DFT results

compound & symmetry & system & theory & surface energy [J/m2] \\
\hline
TaPt & P4/mmm & (101) slab, 13.8 Å thick & r2SCAN & 2.37 \\